* Cd3Hg2STe4 (P1): SevenNet-l3i5+D3(BJ) (machine-learned potential) G_Hill 11.11 GPa, Young's modulus (Voigt–Reuss–Hill average) 30.49 GPa, Hill-averaged Poisson ratio 0.373, polycrystalline longitudinal sound velocity 2.900 km s⁻¹, transverse wave speed cT in a polycrystalline solid 1.307 km s⁻¹, Debye temperature from elastic wave velocities 137.2 K
* CdIn2SnAs3P (Cm): GGA-PBEsol G_Hill 26.41 GPa, Young's modulus (Voigt–Reuss–Hill average) 68.72 GPa, max. Γ phonon freq. (computed cell) 310.8 1/cm, ΔH_mix relative to CdIn2SnAs4 (I-42m) and CdIn2SnP4 (I-42m) 2.403 meV per atom, Hill-averaged Poisson ratio 0.301, polycrystalline longitudinal sound velocity 4.133 km s⁻¹
* ZnCd4S4Se (P1): Stillinger-Weber (force field) G_Hill 38.68 GPa, Young's modulus (Voigt–Reuss–Hill average) 96.53 GPa, max. Γ phonon freq. (computed cell) 421.7 1/cm, ΔH_mix relative to Cd5S4Se (I-4) and Zn5S4Se (I-4) 8.928 meV per atom, Hill-averaged Poisson ratio 0.248, polycrystalline longitudinal sound velocity 4.841 km s⁻¹
* In5Ga2As7 (R3m): GGA-PBEsol G_Hill 28.61 GPa, Young's modulus (Voigt–Reuss–Hill average) 73.72 GPa, elastic stiffness coefficient c11 99.98 GPa, elastic stiffness coefficient c12 39.03 GPa, elastic stiffness coefficient c13 33.24 GPa
* KCaSbI6 (P312): GGA-PBEsol G_Hill 3.72 GPa, Young's modulus (Voigt–Reuss–Hill average) 9.97 GPa, elastic stiffness coefficient c11 20.60 GPa, elastic stiffness coefficient c12 11.99 GPa, elastic stiffness coefficient c13 7.17 GPa
* Cd6Se5Te (P31m): PET-OMAD-S (machine-learned potential) G_Hill 13.86 GPa, Young's modulus (Voigt–Reuss–Hill average) 37.97 GPa, elastic stiffness coefficient c11 67.35 GPa, elastic stiffness coefficient c12 41.87 GPa, elastic stiffness coefficient c13 34.86 GPa, elastic stiffness coefficient c33 78.89 GPa
* MgSiPAs (Cc): SevenNet-l3i5 (machine-learned potential) G_Hill 24.88 GPa, Young's modulus (Voigt–Reuss–Hill average) 66.36 GPa, Hill-averaged Poisson ratio 0.334, polycrystalline longitudinal sound velocity 5.860 km s⁻¹, transverse wave speed cT in a polycrystalline solid 2.927 km s⁻¹, Debye temperature from elastic wave velocities 345.6 K
* AgHg2InS4 (Cm): PET-MAD-S 1.6+D3(BJ) (machine-learned potential) G_Hill 10.75 GPa, Young's modulus (Voigt–Reuss–Hill average) 30.17 GPa, Hill-averaged Poisson ratio 0.403, polycrystalline longitudinal sound velocity 3.253 km s⁻¹, transverse wave speed cT in a polycrystalline solid 1.311 km s⁻¹, Debye temperature from elastic wave velocities 151.3 K
* Fe4Pd5 (I4/mmm): MACE-MPA-0 (machine-learned potential) G_Hill 65.37 GPa, Young's modulus (Voigt–Reuss–Hill average) 172.9 GPa, elastic stiffness coefficient c11 270.6 GPa, elastic stiffness coefficient c12 87.18 GPa, elastic stiffness coefficient c13 136.7 GPa, elastic stiffness coefficient c33 201.9 GPa
* BaSrCa4P2Sb2 (I4mm): r2SCAN meta-GGA G_Hill 12.02 GPa, Young's modulus (Voigt–Reuss–Hill average) 31.54 GPa, ΔH_mix relative to BaCa2PSb (P4mm) and SrCa2PSb (P4mm) 4.753 meV per atom, Hill-averaged Poisson ratio 0.312, polycrystalline longitudinal sound velocity 3.761 km s⁻¹, transverse wave speed cT in a polycrystalline solid 1.966 km s⁻¹
* Sr2MnReSi2 (P-4m2): PET-OMat-S (machine-learned potential) G_Hill 27.07 GPa, Young's modulus (Voigt–Reuss–Hill average) 67.34 GPa, Hill-averaged Poisson ratio 0.244, polycrystalline longitudinal sound velocity 3.834 km s⁻¹, transverse wave speed cT in a polycrystalline solid 2.232 km s⁻¹, Debye temperature from elastic wave velocities 255.3 K
* BaSrMgPd (R3m): MACE-MPA-0 (machine-learned potential) G_Hill 5.64 GPa, Young's modulus (Voigt–Reuss–Hill average) 15.28 GPa, elastic stiffness coefficient c11 30.51 GPa, elastic stiffness coefficient c12 23.21 GPa, elastic stiffness coefficient c13 8.79 GPa, elastic stiffness coefficient c33 23.24 GPa
* HfPt4S4Se6 (Cm): MACE-MPA-0+D3(BJ) (machine-learned potential) G_Hill 19.51 GPa, Young's modulus (Voigt–Reuss–Hill average) 51.98 GPa, Hill-averaged Poisson ratio 0.332
* RbAgPtF6 (P312): SevenNet-0 (machine-learned potential) G_Hill 6.39 GPa, Young's modulus (Voigt–Reuss–Hill average) 17.35 GPa, elastic stiffness coefficient c11 38.50 GPa, elastic stiffness coefficient c12 27.41 GPa, elastic stiffness coefficient c13 14.89 GPa, elastic stiffness coefficient c33 17.88 GPa
* Al2S2Se (I41md): PET-OMat-S (machine-learned potential) G_Hill 19.75 GPa, Young's modulus (Voigt–Reuss–Hill average) 48.00 GPa, elastic stiffness coefficient c11 65.00 GPa, elastic stiffness coefficient c12 12.94 GPa, elastic stiffness coefficient c13 13.15 GPa, elastic stiffness coefficient c33 47.10 GPa
* Pd3Pt3CoAl2 (Cm): PET-OMat-S (machine-learned potential) G_Hill 54.45 GPa, Young's modulus (Voigt–Reuss–Hill average) 148.1 GPa, max. Γ phonon freq. (computed cell) 321.5 1/cm, ΔH_mix relative to Pd6CoAl2 (Fmmm) and Pt6CoAl2 (Fmmm) -10.34 meV per atom, Hill-averaged Poisson ratio 0.359, polycrystalline longitudinal sound velocity 4.384 km s⁻¹
* Hf8Co4Cu3Rh (I4/mmm): PET-OMat-S (machine-learned potential) G_Hill 36.16 GPa, Young's modulus (Voigt–Reuss–Hill average) 99.98 GPa, max. Γ phonon freq. (computed cell) 175.3 1/cm, ΔH_mix relative to Hf2CoRh (P4/mmm) and Hf2CoCu (P4/mmm) 0.972 meV per atom, Hill-averaged Poisson ratio 0.382, polycrystalline longitudinal sound velocity 3.911 km s⁻¹
* Ba7CaPb16 (Pm): PET-MAD-S 1.6 (machine-learned potential) G_Hill 11.89 GPa, Young's modulus (Voigt–Reuss–Hill average) 30.31 GPa, max. Γ phonon freq. (computed cell) 131.3 1/cm, ΔH_mix relative to BaPb2 (Pnma) and CaPb2 (Pnma) 4.369 meV per atom, Hill-averaged Poisson ratio 0.275, polycrystalline longitudinal sound velocity 2.189 km s⁻¹
* V2RuIrRh8 (C2/m): MACE-MPA-0 (machine-learned potential) G_Hill 144.3 GPa, Young's modulus (Voigt–Reuss–Hill average) 368.0 GPa, max. Γ phonon freq. (computed cell) 228.3 1/cm, ΔH_mix relative to VIrRh4 (Cmmm) and VRuRh4 (Cmmm) 1.344 meV per atom, Hill-averaged Poisson ratio 0.275, polycrystalline longitudinal sound velocity 6.217 km s⁻¹
* NiAgAl3 (R3m): EAM (force field) G_Hill 33.82 GPa, Young's modulus (Voigt–Reuss–Hill average) 90.93 GPa, elastic stiffness coefficient c11 158.9 GPa, elastic stiffness coefficient c12 81.41 GPa, elastic stiffness coefficient c13 68.85 GPa, elastic stiffness coefficient c33 128.8 GPa
* MgAlGaO4 (Imma): r2SCAN meta-GGA G_Hill 96.12 GPa, Young's modulus (Voigt–Reuss–Hill average) 247.7 GPa, ΔH_mix relative to MgAl2O4 (Fd-3m) and MgGa2O4 (Fd-3m) 8.426 meV per atom, Hill-averaged Poisson ratio 0.289, polycrystalline longitudinal sound velocity 8.548 km s⁻¹, transverse wave speed cT in a polycrystalline solid 4.659 km s⁻¹
* Ni5Si (Pmmn): MACE-MPA-0 (machine-learned potential) G_Hill 72.01 GPa, Young's modulus (Voigt–Reuss–Hill average) 193.4 GPa, Hill-averaged Poisson ratio 0.343, polycrystalline longitudinal sound velocity 6.047 km s⁻¹, transverse wave speed cT in a polycrystalline solid 2.955 km s⁻¹, Debye temperature from elastic wave velocities 447.2 K
* AsPN2F4 (Cm): r2SCAN+D3(BJ) G_Hill 6.71 GPa, Young's modulus (Voigt–Reuss–Hill average) 17.72 GPa, ΔH_mix relative to PNF2 (Cmc21) and AsNF2 (Cmc21) 7.979 meV per atom, Hill-averaged Poisson ratio 0.320
* Mg8Pt2Bi3 (Cmmm): PET-OMat-S (machine-learned potential) G_Hill 18.62 GPa, Young's modulus (Voigt–Reuss–Hill average) 49.26 GPa, Hill-averaged Poisson ratio 0.323, polycrystalline longitudinal sound velocity 3.349 km s⁻¹, transverse wave speed cT in a polycrystalline solid 1.713 km s⁻¹, Debye temperature from elastic wave velocities 197.0 K
* RhTeBr (P21/m): rVV10 G_Hill 17.86 GPa, Young's modulus (Voigt–Reuss–Hill average) 46.46 GPa, Hill-averaged Poisson ratio 0.301
* Ba4SnP (P4/mmm): MACE-MPA-0 (machine-learned potential) G_Hill 8.79 GPa, Young's modulus (Voigt–Reuss–Hill average) 23.62 GPa, elastic stiffness coefficient c11 40.99 GPa, elastic stiffness coefficient c12 25.11 GPa, elastic stiffness coefficient c13 12.03 GPa, elastic stiffness coefficient c33 46.74 GPa
* BaSrZrTaO6 (F-43m): MACE-MPA-0 (machine-learned potential) G_Hill 38.94 GPa, Young's modulus (Voigt–Reuss–Hill average) 107.6 GPa, max. Γ phonon freq. (computed cell) 680.8 1/cm, Hill-averaged Poisson ratio 0.382, polycrystalline longitudinal sound velocity 5.456 km s⁻¹, transverse wave speed cT in a polycrystalline solid 2.385 km s⁻¹
* SnSi7C8 (Pmm2): GFN1-xTB (tight binding) G_Hill 127.0 GPa, Young's modulus (Voigt–Reuss–Hill average) 314.1 GPa, Hill-averaged Poisson ratio 0.236, empirically estimated Vickers hardness 19.18 GPa
* VCr5W2 (C2): SevenNet-l3i5 (machine-learned potential) G_Hill 62.89 GPa, Young's modulus (Voigt–Reuss–Hill average) 174.2 GPa, max. Γ phonon freq. (computed cell) 297.9 1/cm, ΔH_mix relative to V3W (Immm) and Cr3W (Immm) -19.51 meV per atom, Hill-averaged Poisson ratio 0.385, polycrystalline longitudinal sound velocity 5.546 km s⁻¹
* Ti4Mn4Co4Sn3Ge (P-43m): MACE-MPA-0 (machine-learned potential) G_Hill 72.18 GPa, Young's modulus (Voigt–Reuss–Hill average) 185.5 GPa, max. Γ phonon freq. (computed cell) 285.7 1/cm, ΔH_mix relative to TiMnCoGe (F-43m) and TiMnCoSn (F-43m) 14.81 meV per atom, Hill-averaged Poisson ratio 0.285, polycrystalline longitudinal sound velocity 5.474 km s⁻¹
* scheelite SrWO4 (I41/a): PET-OMat-S (machine-learned potential) G_Hill 27.47 GPa, Young's modulus (Voigt–Reuss–Hill average) 71.85 GPa, elastic stiffness coefficient c11 106.3 GPa, elastic stiffness coefficient c12 55.60 GPa, elastic stiffness coefficient c13 37.51 GPa, elastic stiffness coefficient c33 91.65 GPa
* Ti6GaC (R-3): PET-OMat-S (machine-learned potential) G_Hill 48.47 GPa, Young's modulus (Voigt–Reuss–Hill average) 128.0 GPa, elastic stiffness coefficient c11 181.6 GPa, elastic stiffness coefficient c12 74.91 GPa, elastic stiffness coefficient c13 89.04 GPa, elastic stiffness coefficient c33 201.4 GPa